Computed values

At the HSE06 hybrid DFT level, a missing boron atom in zinc-blende boron nitride (charge -2, spin 1/2, about C3v symmetry, nucleus: B with 4 N at 1.48 to 1.61 Å, 4.02 Å from the atom with the most spin, mean of 3 alike) shows a quadrupole coupling eQVzz/h of ¹¹B of -1.28 MHz, a field-gradient asymmetry η of 0.23, a net spin on the atom (in its Voronoi cell) of 0.002 electrons and a net p spin on the atom (in its PAW sphere) of 0.001 electrons.